Simulation summary

Compound & Symmetry & Theory & Result \\
\hline
MgV$_{2}$Rh$_{5}$Pd$_{4}$ intermetallic & #25 & r2SCAN & density 10.48 g/cm3; crystal binding energy relative to isolated atoms 4.94 eV/atom; density of states at the Fermi level 0.68 per eV per atom \\
Tl2Cd2Te3 & Pnma & r2SCAN & computed min. direct gap 0.75 eV \\